First-principles data

formula  symmetry  system  functional  result
NbWB  P21/m, No. 11  -  DFT-PBEsol  V/N 12.7 Å³/atom
Sr2NbN3  C2/c, No. 15  Ir_Nb center, 1/4 substitution  DFT-HSE06  calculated largest Eg near the Fermi energy 1.624 eV; calculated energy separation between the highest filled and lowest empty states 1.624 eV